Computed values

At the HSE06 level, ordered Zn0.25Mg0.75S0.75Se0.25 [R3m] shows a calculated direct band gap of 3.331 eV.

According to WC, LaCuO3 [R-3c] has an electronic density of states near the Fermi level (within about 0.2 eV) of 0.278 states/eV per atom.